Computed values

| formula | space group | functional | result |
|---|---|---|---|
| BaB4Se7 | Pmn21, no. 31 | r2SCAN | main component V_zz of the EFG tensor at Ba 2.01 ×10²¹ V/m²; Ba-site field-gradient asymmetry parameter 0.18; magnitude of C_Q(Ba) 11.5 MHz; highest nuclear quadrupole resonance frequency of barium 5.77 MHz |
| Y2MgP | R-3m, no. 166 | r2SCAN+rVV10 | DOS(E_F) 0.59 per eV per atom |
| CoNi6Zn3 | P21/m, no. 11 | r2SCAN | formation energy per atom -0.10 eV atom⁻¹ |
| Pt7In | Fm-3m, no. 225 | r2SCAN | minimum platinum–indium bond distance d_min 2.81 Å; nearest-neighbour spacing d(Pt–Pt) 2.81 Å |
| BaAu12Ga6 | R-3m, no. 166 | r2SCAN | magnitude of C_Q(Ga) 20.8 MHz; highest nuclear quadrupole resonance frequency of gallium 10.6 MHz |
| CaPbIn2O6 | R3, no. 146 | r2SCAN | V/N 13.5 Å³/atom |
| CsPbAs | R3m, no. 160 | r2SCAN shifted to the HSE06 gap + spin-orbit coupling | refractive index for 589 nm light polarised normal to the c axis 3.80; index of refraction for c-polarized light (589 nm) 3.04 |
| Ba2MnNbS6 | Fm-3m, no. 225 | r2SCAN | formation energy per atom -1.56 eV atom⁻¹ |